[detailed balance with unit sticking on optB88-vdW//rev-vdW-DF2] dmbd adsorbed on Ru(0001), dmbd: 2,3-dimethylbutadiene (remark: the same calculation in rev-vdW-DF2 missed its lab check on binding energies): log10 of the desorption rate constant in s⁻¹ at 200 °C = -6.2, log10 of the desorption rate constant in s⁻¹ at 300 °C = -1.9, log10 of the desorption rate constant in s⁻¹ at 400 °C = 1.1
[detailed balance with unit sticking on optB88-vdW//rev-vdW-DF2] AlClI2 adsorbed on Al/Ni-terminated NiAl(110) (remark: the same calculation in rev-vdW-DF2 missed its lab check on binding energies; a pose with a barely broken bond is lower; some starts fell apart, so it may be short-lived): log10 of the desorption rate constant in s⁻¹ at 200 °C = -2.8, log10 of the desorption rate constant in s⁻¹ at 300 °C = 0.6, log10 of the desorption rate constant in s⁻¹ at 400 °C = 3.0
[detailed balance with unit sticking on RPBE//rev-vdW-DF2] CH3C(O)NCH2/Ni(111) (remark: the same calculation in rev-vdW-DF2 missed its lab check on binding energies): log10 of the desorption rate constant in s⁻¹ at 200 °C = 10.5, log10 of the desorption rate constant in s⁻¹ at 300 °C = 11.9, log10 of the desorption rate constant in s⁻¹ at 400 °C = 12.9
[detailed balance with unit sticking on optB88-vdW//rev-vdW-DF2] HCHO adsorbed on Al/Co-terminated CoAl(110) (remark: the same calculation in rev-vdW-DF2 missed its lab check on binding energies): log10 of the desorption rate constant in s⁻¹ at 200 °C = 0.6, log10 of the desorption rate constant in s⁻¹ at 300 °C = 3.5, log10 of the desorption rate constant in s⁻¹ at 400 °C = 5.6
[detailed balance with unit sticking on optB88-vdW//rev-vdW-DF2] CH3CHNCH3 on the Al-terminated (100) surface of RuAl (remark: the same calculation in rev-vdW-DF2 missed its lab check on binding energies): log10 of the desorption rate constant in s⁻¹ at 200 °C = 2.2, log10 of the desorption rate constant in s⁻¹ at 300 °C = 5.0, log10 of the desorption rate constant in s⁻¹ at 400 °C = 6.9
[detailed balance with unit sticking on rev-vdW-DF2] CF3CHO/Ir(111) (remark: this method missed its lab check on binding energies): log10 of the desorption rate constant in s⁻¹ at 200 °C = 7.0, log10 of the desorption rate constant in s⁻¹ at 300 °C = 9.0, log10 of the desorption rate constant in s⁻¹ at 400 °C = 10.3
[detailed balance with unit sticking on RPBE//rev-vdW-DF2] AlCl on the Al/Ir-terminated (110) surface of IrAl (remark: the same calculation in rev-vdW-DF2 missed its lab check on binding energies): log10 of the desorption rate constant in s⁻¹ at 200 °C = -15.0, log10 of the desorption rate constant in s⁻¹ at 300 °C = -9.6, log10 of the desorption rate constant in s⁻¹ at 400 °C = -5.9
[detailed balance with unit sticking on optB88-vdW//rev-vdW-DF2] CpAl(CH3CH(CH2)CH3)2 on Al/Sc-terminated Al3Sc(111) (remark: the same calculation in rev-vdW-DF2 missed its lab check on binding energies): log10 of the desorption rate constant in s⁻¹ at 200 °C = 1.9, log10 of the desorption rate constant in s⁻¹ at 300 °C = 4.9, log10 of the desorption rate constant in s⁻¹ at 400 °C = 7.0
[detailed balance with unit sticking on optB88-vdW//rev-vdW-DF2] SiH3Cl adsorbed on Si-terminated C54-TiSi2(111) (remark: the same calculation in rev-vdW-DF2 missed its lab check on binding energies; a pose with a barely broken bond is lower; some starts fell apart, so it may be short-lived): log10 of the desorption rate constant in s⁻¹ at 200 °C = 11.6, log10 of the desorption rate constant in s⁻¹ at 300 °C = 12.0, log10 of the desorption rate constant in s⁻¹ at 400 °C = 12.3
[detailed balance with unit sticking on r²SCAN+rVV10//rev-vdW-DF2] NO adsorbed on Al-terminated Al3Ta(110) (remark: the same calculation in rev-vdW-DF2 missed its lab check on binding energies): log10 of the desorption rate constant in s⁻¹ at 200 °C = -9.1, log10 of the desorption rate constant in s⁻¹ at 300 °C = -4.6, log10 of the desorption rate constant in s⁻¹ at 400 °C = -1.4
[detailed balance with unit sticking on rev-vdW-DF2] NiCp(NO) adsorbed on Si-terminated NiSi2(111) (remark: this method missed its lab check on binding energies): log10 of the desorption rate constant in s⁻¹ at 200 °C = 1.3, log10 of the desorption rate constant in s⁻¹ at 300 °C = 4.1, log10 of the desorption rate constant in s⁻¹ at 400 °C = 6.0
[detailed balance with unit sticking on r²SCAN+rVV10//rev-vdW-DF2] SiH2Cl2/Mo(110) (remark: the same calculation in rev-vdW-DF2 missed its lab check on binding energies; some starts fell apart, so it may be short-lived): log10 of the desorption rate constant in s⁻¹ at 200 °C = -13.8, log10 of the desorption rate constant in s⁻¹ at 300 °C = -8.5, log10 of the desorption rate constant in s⁻¹ at 400 °C = -4.8
[detailed balance with unit sticking on RPBE//rev-vdW-DF2] CO on Si-terminated tetragonal MoSi2(112) (remark: the same calculation in rev-vdW-DF2 missed its lab check on binding energies): log10 of the desorption rate constant in s⁻¹ at 200 °C = 13.3, log10 of the desorption rate constant in s⁻¹ at 300 °C = 13.7, log10 of the desorption rate constant in s⁻¹ at 400 °C = 14.0
[detailed balance with unit sticking on RPBE//rev-vdW-DF2] CH3NCHC(CH2)OH adsorbed on Ni-terminated δ-Ni2Si(100) (axes b < a < c) (remark: the same calculation in rev-vdW-DF2 missed its lab check on binding energies): log10 of the desorption rate constant in s⁻¹ at 200 °C = 10.6, log10 of the desorption rate constant in s⁻¹ at 300 °C = 11.9, log10 of the desorption rate constant in s⁻¹ at 400 °C = 12.8
[detailed balance with unit sticking on optB88-vdW//rev-vdW-DF2] cyclic fragment cyclo[CH(SiI3)CHCHCHCH] on the Si-terminated PtSi(011) slab (cell axes b < a < c) (remark: the same calculation in rev-vdW-DF2 missed its lab check on binding energies): log10 of the desorption rate constant in s⁻¹ at 200 °C = -5.0, log10 of the desorption rate constant in s⁻¹ at 300 °C = -0.7, log10 of the desorption rate constant in s⁻¹ at 400 °C = 2.3
[detailed balance with unit sticking on rev-vdW-DF2] HCl on the Al-terminated (110) surface of Al3Ti (remark: this method missed its lab check on binding energies): log10 of the desorption rate constant in s⁻¹ at 200 °C = 11.3, log10 of the desorption rate constant in s⁻¹ at 300 °C = 11.6, log10 of the desorption rate constant in s⁻¹ at 400 °C = 11.8
[detailed balance with unit sticking on r²SCAN+rVV10//rev-vdW-DF2] SiHI3 adsorbed on Si-terminated NbSi2(10-12) (remark: the same calculation in rev-vdW-DF2 missed its lab check on binding energies; an adsorbate has partly split; some starts fell apart, so it may be short-lived): log10 of the desorption rate constant in s⁻¹ at 200 °C = -0.2, log10 of the desorption rate constant in s⁻¹ at 300 °C = 2.7, log10 of the desorption rate constant in s⁻¹ at 400 °C = 4.8
[detailed balance with unit sticking on r²SCAN+rVV10//rev-vdW-DF2] cyclo[CH(SiH3)CHCHCHCH] adsorbed on Si-terminated TaSi2(10-12) (remark: the same calculation in rev-vdW-DF2 missed its lab check on binding energies; an adsorbed state has a lower form, perhaps behind a barrier; some starts fell apart, so it may be short-lived): log10 of the desorption rate constant in s⁻¹ at 200 °C = 4.9, log10 of the desorption rate constant in s⁻¹ at 300 °C = 7.3, log10 of the desorption rate constant in s⁻¹ at 400 °C = 8.9
[detailed balance with unit sticking on optB88-vdW//rev-vdW-DF2] I2 on the Si-terminated (111) surface of CoSi2 (remark: the same calculation in rev-vdW-DF2 missed its lab check on binding energies; some starts fell apart, so it may be short-lived): log10 of the desorption rate constant in s⁻¹ at 200 °C = 4.0, log10 of the desorption rate constant in s⁻¹ at 300 °C = 5.9, log10 of the desorption rate constant in s⁻¹ at 400 °C = 7.3
[detailed balance with unit sticking on optB88-vdW//rev-vdW-DF2] WCl6/W(110) (remark: the same calculation in rev-vdW-DF2 missed its lab check on binding energies; some starts fell apart, so it may be short-lived): log10 of the desorption rate constant in s⁻¹ at 200 °C = -17.4, log10 of the desorption rate constant in s⁻¹ at 300 °C = -11.7, log10 of the desorption rate constant in s⁻¹ at 400 °C = -7.7
[detailed balance with unit sticking on optB88-vdW//rev-vdW-DF2] Co(Me-amd)2 adsorbed on Co/Si-terminated CoSi(100), Me-amd: N,N'-dimethylacetamidinate (remark: the same calculation in rev-vdW-DF2 missed its lab check on binding energies): log10 of the desorption rate constant in s⁻¹ at 200 °C = -27.4, log10 of the desorption rate constant in s⁻¹ at 300 °C = -18.5, log10 of the desorption rate constant in s⁻¹ at 400 °C = -12.3
[detailed balance with unit sticking on rev-vdW-DF2] Al(Me-amd)(CH3)2 adsorbed on Cu(111), Me-amd: N,N'-dimethylacetamidinate (remark: this method missed its lab check on binding energies): log10 of the desorption rate constant in s⁻¹ at 200 °C = 11.0, log10 of the desorption rate constant in s⁻¹ at 300 °C = 12.6, log10 of the desorption rate constant in s⁻¹ at 400 °C = 13.7
[detailed balance with unit sticking on optB88-vdW//rev-vdW-DF2] HI adsorbed on Si-terminated Mo3Si(110) (remark: the same calculation in rev-vdW-DF2 missed its lab check on binding energies; some starts fell apart, so it may be short-lived): log10 of the desorption rate constant in s⁻¹ at 200 °C = 9.5, log10 of the desorption rate constant in s⁻¹ at 300 °C = 10.4, log10 of the desorption rate constant in s⁻¹ at 400 °C = 11.0
[detailed balance with unit sticking on r²SCAN+rVV10//rev-vdW-DF2] CHCCHCO/Rh(111) (remark: the same calculation in rev-vdW-DF2 missed its lab check on binding energies; the slab's lower magnetic state isn't used): log10 of the desorption rate constant in s⁻¹ at 200 °C = -29.0, log10 of the desorption rate constant in s⁻¹ at 300 °C = -20.5, log10 of the desorption rate constant in s⁻¹ at 400 °C = -14.5
[detailed balance with unit sticking on rev-vdW-DF2] CH3I on the Ni/Si-terminated (111) surface of NiSi (remark: this method missed its lab check on binding energies): log10 of the desorption rate constant in s⁻¹ at 200 °C = 8.9, log10 of the desorption rate constant in s⁻¹ at 300 °C = 9.9, log10 of the desorption rate constant in s⁻¹ at 400 °C = 10.6
[detailed balance with unit sticking on optB88-vdW//rev-vdW-DF2] CH2NH on the Hf/N-terminated (100) surface of HfN (remark: the same calculation in rev-vdW-DF2 missed its lab check on binding energies): log10 of the desorption rate constant in s⁻¹ at 200 °C = -5.5, log10 of the desorption rate constant in s⁻¹ at 300 °C = -1.6, log10 of the desorption rate constant in s⁻¹ at 400 °C = 1.1
[detailed balance with unit sticking on optB88-vdW//rev-vdW-DF2] SiO on the Al/Rh-terminated (110) surface of RhAl (remark: the same calculation in rev-vdW-DF2 missed its lab check on binding energies): log10 of the desorption rate constant in s⁻¹ at 200 °C = -11.7, log10 of the desorption rate constant in s⁻¹ at 300 °C = -6.8, log10 of the desorption rate constant in s⁻¹ at 400 °C = -3.3
[detailed balance with unit sticking on r²SCAN+rVV10//rev-vdW-DF2] N2 adsorbed on Ru/Si-terminated CsCl-type RuSi(110) (remark: the same calculation in rev-vdW-DF2 missed its lab check on binding energies): log10 of the desorption rate constant in s⁻¹ at 200 °C = 9.7, log10 of the desorption rate constant in s⁻¹ at 300 °C = 10.6, log10 of the desorption rate constant in s⁻¹ at 400 °C = 11.2